Simulation summary

Calculations on the lanthanum tantalum oxide LaTaO₄ (space group #119) (ε_[110] = +1%, uniaxial) with GGA-PBEsol yield a length of lattice vector a of 4.028 Å, a unit cell dimension c of 11.87 Å, a ρ of 6.622 g cm⁻³, a mean nearest-neighbour (NN) spacing of 2.035 Å, a d_min(O–first shell) of 1.970 Å and a longest O–neighbour distance in the first coordination sphere of 2.027 Å. Calculations on the magnesium hafnium titanium oxide Mg₄HfTiO₈ (space group #17) ((001) plane strained biaxially by +0.8%) with r²SCAN yield a length of lattice vector a of 6.090 Å, a unit-cell parameter b of 6.122 Å, a unit cell dimension c of 8.426 Å, a ρ of 4.774 g cm⁻³, a mean nearest-neighbour (NN) spacing of 1.980 Å and a d_min(Hf–first shell) of 2.026 Å.